When AgCaAsO$_{4}$ (I-4) is calculated with MACE-MPA-0 (machine-learned potential), the softest optical mode frequency at q = 0 (negative if unstable) is 43.71 cm⁻¹.
When the V-Pt compound VPt$_{5}$ (P4/mmm) is calculated with r2SCAN, the softest optical mode frequency at q = 0 (negative if unstable) is 46.51 cm⁻¹.
We ran r2SCAN on strontium indium oxide (Sr$_{2}$In$_{2}$O$_{5}$) (I-42m) (fixed Ba$_{2}$In$_{2}$O$_{5}$ cell) and found that its softest optical mode frequency at q = 0 (negative if unstable) is 35.71 cm⁻¹, its mean electronic dielectric constant ε$_{∞}$ is 3.969, its isotropically averaged refractive index n(λ → ∞) is 1.992 and its n$_{e}$ − n$_{o}$ is -0.021.
We ran PBEsol on ordered Ga$_{2.5}$In$_{1.5}$N$_{3}$As (P3m1) and found that its softest optical mode frequency at q = 0 (negative if unstable) is 16.47 cm⁻¹.
When YHBrI (P63mc) (-2% uniaxial strain along [0001]) is calculated with rVV10, the softest optical mode frequency at q = 0 (negative if unstable) is 22.34 cm⁻¹.
We ran PET-OMat-S (machine-learned potential) on palladium nickel silicide (Pd$_{3}$NiSi$_{2}$) (P-4m2) and found that its softest optical mode frequency at q = 0 (negative if unstable) is 108.0 cm⁻¹.
When the Mg-Nb-Ti compound Mg$_{2}$Nb$_{2}$Ti (I4/mmm) is calculated with HSE06, the softest optical mode frequency at q = 0 (negative if unstable) is 64.06 cm⁻¹.
We ran MACE-MPA-0 (machine-learned potential) on ordered HgS$_{0.5}$Se$_{0.25}$Te$_{0.25}$ (Cm) and found that its softest optical mode frequency at q = 0 (negative if unstable) is 19.22 cm⁻¹.
We ran HSEsol on the Cu-In compound Cu$_{3}$In (Pm-3m) and found that its softest optical mode frequency at q = 0 (negative if unstable) is 117.7 cm⁻¹.
We ran MACE-MPA-0 (machine-learned potential) on HfTi3P2 (I4mm) and found that its softest optical mode frequency at q = 0 (negative if unstable) is 113.3 cm⁻¹.
When InHSe (P-1) is calculated with PET-MAD-S 1.6+D3(BJ) (machine-learned potential), the softest optical mode frequency at q = 0 (negative if unstable) is 37.09 cm⁻¹.
We ran r2SCAN+D3(BJ) on CBrN (Pmmn) (2 GPa) and found that its softest optical mode frequency at q = 0 (negative if unstable) is 71.55 cm⁻¹.
We ran HSE03 on cubic TiAl$_{3}$ (-0.5% (001) biaxial strain) and found that its softest optical mode frequency at q = 0 (negative if unstable) is 265.9 cm⁻¹.
We ran r2SCAN on the Rh-Ni compound Rh$_{2}$Ni$_{3}$ (Immm) and found that its softest optical mode frequency at q = 0 (negative if unstable) is 107.3 cm⁻¹.
We ran PBEsol on strontium lead chloride (SrPbCl$_{4}$) (P4/mmm) and found that its softest optical mode frequency at q = 0 (negative if unstable) is 46.69 cm⁻¹, its mean electronic dielectric constant ε$_{∞}$ is 3.857 and its isotropically averaged refractive index n(λ → ∞) is 1.964.
When sodium rhodium chloride (NaRhCl$_{6}$) (R-3) is calculated with SevenNet-0 (machine-learned potential) (remark: doubtful: it relaxed to a cell whose proportions differ from the given one's by over 8%), the softest optical mode frequency at q = 0 (negative if unstable) is 48.74 cm⁻¹.